Crystal	System	Theory	Remark	Result
hydrogen interstitial (H_i) in amorphous In-La oxide with In:La = 5:1	mean across sites, E_F at CBM, reservoir ½H2	HSE06 hybrid DFT	a learned potential made the glass; not checked against measurements; some of its traps are shallow in r2SCAN, and may ionise in a larger cell	E^f (q = -1) 0.49 eV
alpha-alumina	C–vacancy defect pair (C_Al–V_O), M_tot = 2 μ_B at q = -1, M_tot = 1 μ_B at q = -2	HISS	the same atoms are lower as another defect; it has rearranged away from the named sites; such values missed their lab check	emission bandwidth at 0 K for electron capture by a center of charge -1 0.92 eV; photoluminescence linewidth at 0 K for recombination of a valence-band hole with the defect in charge state -2 0.90 eV